Ag6Au5Ga [C2/m] by r²SCAN => DOS(E$_F$) (with SOC) 0.27 per eV per atom